Simulation summary

With r²SCAN, we obtain for Ni6NbTa (Pmm2, No. 25) a computed band gap of 0.00 eV.

Calculations on Hg2Mo2O7 (P-1) with r²SCAN yield a computed band gap of 2.42 eV.

With r2SCAN+rVV10, we obtain for PbGe3Te4 (R3m, No. 160) a computed band gap of 0.68 eV.

With HSE, we obtain for ZnCu2Ge5P8 (I-4m2, No. 119) a computed band gap of 0.27 eV.

Calculations on Cs2Pt3Se4 (Fmmm) with HSE yield a computed band gap of 2.16 eV.

With r²SCAN, we obtain for TmGeO (P-3m1, No. 164) (remark: 4f levels left out) a computed band gap of 0.75 eV.

Calculations on CdMgI4 (I-4, No. 82) with HSE yield a computed band gap of 3.80 eV.

Calculations on GaBa2O2N (C2/c, No. 15) with r²SCAN yield a computed band gap of 2.78 eV.

Calculations on CrF2 (P21/c, No. 14) with HSE yield a computed band gap of 3.99 eV.

With HSE, we obtain for Rh2Si3Se3 (R-3, No. 148) a computed band gap of 1.22 eV.

With PBE0, we obtain for Ti3ZrCa4Si4O20 (P-1, No. 2) a computed band gap of 5.66 eV.

Calculations on Ga4ZnON4 (R3m, No. 160) with DD-RSH-CAM with spin-orbit coupling yield a computed band gap of 2.95 eV.

With HSE, we obtain for V2Ti4Bi3K3O18 (P2, No. 3) a computed band gap of 3.46 eV.

With G0W0 with spin-orbit coupling, we obtain for Ba2CsGeO4F (I4/mcm, No. 140) a computed band gap of 6.60 eV.

Calculations on Mo3Te2Se4 (Cm) with G0W0 with spin-orbit coupling yield a computed band gap of 1.20 eV.

With r²SCAN, we obtain for Ta3Y2Ge4 (P21/c, No. 14) a computed band gap of 0.00 eV.